| Compound | Space group | System | Theory | Remark | Result |
|---|---|---|---|---|---|
| rutile SnO2 | P42/mnm, no. 136 | Co(Sn) center, lowest-energy configuration for each charge state | HSE06 | the supercell may bias an open shell's anisotropy; not checked against measurements | minimum principal component of the elastic dipole tensor, charge state -1, Fermi level at the valence band maximum (positive for expansion) -6.0 eV; intermediate principal value of the force dipole tensor (elastic dipole, positive for dilation of the crystal) in the -1 charge state, EF at the valence band top -5.2 eV; largest principal elastic dipole component, q = -1, Fermi level referenced to and set at the VBM (positive sign for lattice dilation) -4.0 eV |
| monoclinic HfO2 | P21/c | C on O's site next to La on Hf's site, charge 0, spin 1/2, on the O site with 4 Hf at a mean 2.20 Å, about C1 symmetry | HSE06 | - | total spin population on the C atoms 0.59 electrons; total spin population on the Hf atoms 0.08 electrons; total spin population on the La atoms 0.03 electrons; total spin population on the O atoms 0.30 electrons |
| Si(100)-(2×1), with one H on each dimer atom | - | reaction Si-H* + Mn(EtCp)2 → Si-Mn(EtCp)* + EtCpH (ligand exchange on a hydrogen-ended surface), 1.18 nm² cell | rev-vdW-DF2//r2SCAN+rVV10 | not checked against measurements; a higher saddle may lie on the way; a spin crossing wasn't calculated; its electronic state is in doubt; the gas's spin state is unsure; the path was followed in a higher electronic state; the saddle covers only a later part of the step | transition state energy with respect to the isolated reactants -0.80 eV |
| an antiparallel bilayer of MgBr2 on SnSe2 in AbC BaC stacking | - | sites lettered from the bottom, anions in capitals, strained to a common lattice | HSE06 on r2SCAN+rVV10 geometries | not checked against measurements | valence band edge position EV relative to E_vac above the slab (at 0.25 of the path from Γ to M) -6.455 eV; layer-resolved VBM weight (layer 1, numbered bottom to top) 100 %; layer-resolved VBM weight (layer 2, numbered bottom to top) 0.00 %; energy of the conduction band bottom at M with the top-side vacuum level set to zero -4.989 eV; layer-projected weight of the conduction band minimum (CBM) on layer 1 from the bottom 99 %; layer-projected weight of the conduction band minimum (CBM) on layer 2 from the bottom 1 % |
| BCl3 adsorbed on bare Ge(111), with adatoms and rest atoms (2×2) | - | coverage 0.60 per nm², reacted: split into BCl2 (on Ge) and Cl (on Ge), 1 B-Cl bond opened | RPBE-D3//r2SCAN+rVV10 | the same calculation in r2SCAN+rVV10 missed its lab check; other products may be lower | reactive adsorption energy relative to the gas-phase molecule (negative = exothermic) -0.89 eV |
| low-density amorphous InGaZnO4 (4.75 g/cm³) | - | O vacancy holding one H (charge 0; as H on metal; the missing O was bonded to 3 In; nearest metals In at 2.2 Å, In at 2.3 Å, In at 2.4 Å, Zn at 3.2 Å and In at 3.7 Å) | LAK on r2SCAN geometries | not checked against measurements; a learned potential made the glass; it may ionize in a larger cell; this form is never the stable one in HSE06 | rms EPR linewidth ΔB_rms (whole pattern, In, Ga and H hyperfine structure) 42.8 mT; root-mean-square width of the entire electron spin resonance spectrum arising from indium, gallium and hydrogen hyperfine interactions (neglecting the nucleus that broadens it most) 19.7 mT; effective fraction of the ~170-atom cell over which the spin is delocalised (participation ratio) 0.033 |
| rhombohedral Bi2Te3 | R-3m | Zn on Bi's site | r2SCAN+rVV10 with HSE06 band edges | this method missed its lab check | most positive stable charge state 0.00 e; lowest thermodynamically stable charge state -1 e |
| alpha-Al2O3 | R-3c, no. 167 | Mg(Al)–Zn(Al) center, charge -1, spin 1/2, about C1 symmetry, nucleus: O with 3 Al at 1.82 to 1.96 Å and 1 Mg at 2.09 Å, 2.73 Å from the atom with the most spin | HSE06 | HSE06, which gave the structure, may spread the hole too far | smallest-magnitude principal value of the ¹⁷O hyperfine tensor 2.51 MHz; ¹⁷O HFC principal value Aii (second largest in magnitude) 2.53 MHz; largest-magnitude principal value of the ¹⁷O hyperfine tensor -27.2 MHz; A_iso^core(¹⁷O) 8.12 MHz |